{"compound": "K2B2S7", "space_group": "No. 2", "system": "Sr_K defect, 1 in every 8 substituted", "method": "HSE06", "cell length a [Å]": 6.829, "lattice constant b [Å]": 8.189, "c [Å]": 10.59, "average distance from the impurity site to the 10 nearest atoms [Å]": 3.308, "ΔV/V (per-atom volumes) [%]": -1.409}
{"compound": "AgPb2ClBr4", "space_group": "No. 12", "method": "r2SCAN", "cell length a [Å]": 13.14, "lattice constant b [Å]": 4.223, "c [Å]": 8.895}
{"compound": "Pt9Zn2Sn", "space_group": "No. 123", "system": "Au_Pt defect (site 1 of 4), 1 in every 18 substituted", "method": "r2SCAN", "cell length a [Å]": 3.962, "c [Å]": 11.76, "average distance from the impurity site to the 12 nearest atoms [Å]": 2.849, "ΔV/V (per-atom volumes) [%]": 0.689}
{"compound": "NiAs-type TiSe", "system": "Ni_Ti defect, 1 in every 18 substituted", "method": "r2SCAN", "cell length a [Å]": 3.489, "c [Å]": 6.561, "average distance from the impurity site to the 6 nearest atoms [Å]": 2.533, "ΔV/V (per-atom volumes) [%]": 0.833}